## rhombohedral AgP3Se6 (R3)
r2SCAN+D4 results
volume: 23.8 Å³/atom

## monoclinic Ir2Th2Si (C2/c)
r²SCAN results
volume: 21.0 Å³/atom